First-principles data

compound  space group  system  functional  remark  result
In2O3 (Ia-3) with Nb on 6.25% of the In sites (1.9×10²¹ cm⁻³)  -  periodic array of neutral dopants, site beside 6 O, at the undoped r2SCAN lattice, site symmetry 2, no spin-orbit coupling  LAK on r2SCAN geometries  not checked against measurements; another form is close in energy, and other methods may prefer it; the Fermi level is uncertain  ε_F − ε_c 1.497 eV
reaction cyclo[C(CH3)CH2CH2CHCH]* → MeCpH* + H* on Ru(0001)  -  MeCpH: 1-methylcyclopentadiene  harmonic transition-state theory on optB88-vdW//rev-vdW-DF2  the same calculation in rev-vdW-DF2 missed its lab check on barriers  log10 of the forward rate constant in s⁻¹ at 200 °C 9.6; log10 of the forward rate constant in s⁻¹ at 300 °C 10.3; log10 of the forward rate constant in s⁻¹ at 400 °C 10.8; common logarithm of the rate constant of the back reaction in s⁻¹ per site, at 300 °C and unit coverages 5.9
N2 on Ni-terminated δ-Ni2Si(100), indexed with b < a < c  -  -  detailed balance with unit sticking on r2SCAN+rVV10//rev-vdW-DF2  the same calculation in rev-vdW-DF2 missed its lab check on binding energies  desorption rate constant at 200 °C, log10(k/s⁻¹) 4.8; desorption rate constant at 300 °C, log10(k/s⁻¹) 6.6; desorption rate constant at 400 °C, log10(k/s⁻¹) 7.8
gas-phase reaction Zr(OiPr)4 + H2S → Zr(OiPr)3(SH) + iPrOH  -  -  PBE0-D3(BJ)  -  magnitude of the imaginary frequency at the transition state 784 cm⁻¹; breaking S-H bond length in the transition state 1.556 Å; breaking Zr-O bond length in the transition state 2.093 Å; forming O-H bond length in the transition state 1.299 Å; forming Zr-S bond length in the transition state 2.943 Å
reaction Ti(cyclo[CCHCHCHCH])* → Ti* + cyclo[CCHCHCHCH]* on Si-terminated C54-TiSi2(111)  -  -  rev-vdW-DF2  this method puts whole depositions too far uphill; the surface itself rearranges  Δ_rE for separately adsorbed species 1.42 eV
the reaction [CuCl]4(g) → 4 CuCl(s)  -  -  r2SCAN+rVV10//rev-vdW-DF2  this method missed its lab check, putting depositions too far uphill  ΔE_rxn (electronic) -1.72 eV; free energy change of the reaction at 200 °C, 1 bar of each gas -0.92 eV; free energy change of the reaction at 300 °C, 1 bar of each gas -0.77 eV; free energy change of the reaction at 400 °C, 1 bar of each gas -0.62 eV
AlH3(N(CH3)3)* → AlH2(N(CH3)3)* + H* on Al-terminated RuAl(100)  -  -  r2SCAN+rVV10//rev-vdW-DF2  the same calculation in rev-vdW-DF2 missed its lab check  forward activation barrier from the adsorbed reactant 1.01 eV; transition-state level on the energy profile, with the gas-phase reactant as zero -1.32 eV
wurtzite AlN with 8.33% Ga and 8.33% La on the cation sublattice  -  zero pressure, one Al40Ga4La4N48 SQS  r2SCAN+rVV10  -  cell volume per cation 22.34 Å³; c-to-a ratio 1.604; ⟨u⟩ 0.3817
bare Ru(0001) versus 4H-SiC(0001), with one OH on each top Si atom  -  initial uptake of tricarbonyl(trimethylenemethane)ruthenium after the inhibitor aniline (100 Pa; a layer with a one-molecule gap in each cell wherever it stays), precursor pressure of 10 Pa  transition-state theory on r2SCAN+rVV10 (no better than guessing on published processes)  this method missed its lab check on sticking probabilities; first steps on ideal surfaces, not a film's selectivity; this approach missed its lab check on selectivity; uptake on Ru(0001) may be too high; uptake on hydroxylated SiC may be too high  log10 of the uptake rate on Ru(0001) over that on hydroxylated SiC at 150 °C 21.2; log10 of the uptake rate on Ru(0001) over that on hydroxylated SiC at 250 °C 17.8; log10 of the uptake rate on Ru(0001) over that on hydroxylated SiC at 350 °C 15.6
CHNH2(a) → NH2(a) + CH(a) at the Si-terminated Mo3Si(110) surface  -  -  optB88-vdW//rev-vdW-DF2  the same calculation in rev-vdW-DF2 missed its lab check  forward activation barrier from the adsorbed reactant 0.98 eV
amorphous Si3N4 surface with 4.3 NH2 nm⁻² and 4.3 NH nm⁻²  -  tricarbonyl(trimethylenemethane)ruthenium adsorbed on a full inhibitor layer of butylamine (bound by BuNH2 → C4H11N*; 1.7 per nm²), in-plane cell area 1.16 nm²  r2SCAN+rVV10  not checked against measurements; one patch of a glass that a learned potential made; the reference layer relaxed to a lower form; the slab has a lower form  molecular ΔE_ads (negative for binding) -0.78 eV
Sr_Hf at the 180° domain wall on (100) in polar orthorhombic HfO2 (space group Pca2_1)  -  with the tetragonal pattern reversed and the polar layers in register, charge -2, defect at (0, 0, 0) of the non-polar parent's cell, one defect per 51 Å² of wall, wall moving with oxygen crossing the cation plane  LDA on r2SCAN+rVV10 geometries  not checked against measurements; uncorrected for its images' field, which can attract the wall  E_a for the wall step through the defect, easier direction 0.078 eV; E_a for the wall step through the defect, harder direction 0.303 eV; overall DW propagation barrier across the defect site (easier direction) 0.493 eV; overall activation energy for the domain wall to cross the defect, harder direction 0.552 eV
amorphous Al2O3 on an amorphous InGa3Zn2O8 substrate  -  O atom (bonded to 2 Ga at 1.91 to 1.93 Å and 1 Zn at 1.98 Å; 4.2 Å into the amorphous InGa3Zn2O8 from the interface) in a stack  hybrid DFT (HSE06)  one small model of the interface  ground-state IAO charge of O -0.97 e
amorphous Ga-Zn oxide (Ga:Zn = 5:1)  -  Ga atom (neighbours O at 1.82, 1.90 and 1.93 Å; H at 2.03 Å; nearest metal Ga at 2.87 Å; 1.67 Å from the defect) at an O vacancy holding one H (charge 0; as H on metal; the missing O was bonded to 3 Ga; nearest metals Ga at 1.3 Å, Ga at 1.7 Å, Ga at 2.8 Å, Ga at 3.3 Å and Ga at 3.5 Å)  DFT (r2SCAN)  not checked against measurements; a learned potential made the glass; this method's Ga and In couplings were 30 to 70% too small in two measured radicals; the isotropic part lacks core polarization; this form is never the stable one in HSE06  ⁶⁹Ga isotropic HFC constant 618 MHz; ⁶⁹Ga principal hyperfine coupling (smallest in magnitude) 583 MHz; ⁶⁹Ga hyperfine principal value (intermediate in magnitude) 589 MHz; ⁶⁹Ga hyperfine principal value (largest in magnitude) 681 MHz
HfO2:Y (Pca2₁, 6.25% cation-site substitution, 1.56% of O sites vacant for charge balance)  -  film orientation (001), biaxial strain +2%, alloy model: one Hf30Y2O63 SQS, domain state: single, tensor axes: 1 = long axis, 3 = P direction from the fluorite reference  DFT (PBEsol)  not checked against measurements  stiffness matrix element C44 80 GPa; stiffness matrix element C55 62 GPa; stiffness matrix element C66 98 GPa
NiSi  Pnma  interstitial He atom (He(i)), ground-state configuration, He adjacent to 4 Si and 6 Ni  DFT (r2SCAN)  -  QTAIM atomic charge q(He) -0.16 e; volume of the He atom's Bader basin 3.6 Å³
HNMe2 adsorbed on bare amorphous InGaZnO4  -  adsorbed without dissociation, 0.86/nm²  RPBE-D3//r2SCAN+rVV10  not checked against measurements; one small patch, and a learned potential made the glass  ΔE_ads (negative means binding) -1.78 eV
Al3Sc(111)/F/Al3Sc(111) contact (L1_2 leads, 11.5 F atoms/nm²)  -  layers listed bottom-up, with close-packed rows aligned and the two leads in twin orientation  RPBE  the same calculation in r2SCAN missed its lab check; an idealized interface; the parted faces rebuild; a lower structure may exist  minimum work of separation 0.48 J/m²
Zr(NMe2)4 adsorbed on bare Rh(111)  -  adsorbed without dissociation, 1.01/nm²  vdW-DF2  -  length of the shortest adsorbate-to-surface Zr-Rh bond 2.90 Å
bare W(110)  -  ordered monolayer of the carboxylic acid C11H5F17O2 (R-COOH → RCOO* + ½ H2, R = 1H,1H,2H,2H-perfluorodecyl)  r2SCAN+rVV10 on rev-vdW-DF2 geometries  not checked against measurements; a small difference, which magnifies errors  ΔE_rxn per additional molecule for a coverage change from 2.36 to 2.83 nm⁻² (exothermic if negative) -2.8 eV
amorphous In-Zn oxide (In:Zn = 5:1)  -  O atom (bonded to 3 In; 3.70 Å from the defect) at an O vacancy (charge 0; the missing O was bonded to 3 In and 1 Zn; nearest metals In at 1.8 Å, Zn at 2.4 Å, In at 2.6 Å, In at 2.7 Å and In at 3.0 Å)  HSE06 on r2SCAN geometries  such values missed their lab check; a learned potential made the glass; it may ionize in a larger cell  electric quadrupole coupling constant C_Q of the O-17 nucleus 6.03 MHz
N occupying the oxygen site in a-Ga2O3  -  charge +1, as N bonded to an O, with O bonded to Ga at 1.91 Å, Ga at 1.96 Å, and N bonded to Ga at 1.83 Å, Ga at 1.86 Å  DFT (r2SCAN)  a learned potential made the glass  r(O–N) 1.480 Å; highest harmonic vibrational frequency of the defect atoms (host fixed) 896 cm⁻¹; atoms-in-molecules (AIM) charge on that oxygen atom -0.92 e; atoms-in-molecules (AIM) charge on that nitrogen atom -0.89 e
clean AlN(10-10) slab  -  Cl atom (in ClMoO2; bonded to Mo) of the adsorbed product of the step MoO2Cl2 → MoO2Cl* + Cl*, θ = 1.08 nm⁻²  r2SCAN+rVV10  the product may have lower forms  bonded Cl–Mo distance 2.28 Å; vertical offset Δz from the highest non-H atom of the pre-adsorption surface 3.3 Å
AlN:Gd (8.33 cat%), layered hexagonal structure with the layers fixed flat  -  in-plane lattice fixed to that of wurtzite (0001) at +1% biaxial strain, one Al44Gd4N48 special quasirandom structure  DFT (r2SCAN)  not checked against measurements  unit-cell parameter a 3.204 Å; lattice parameter c 4.517 Å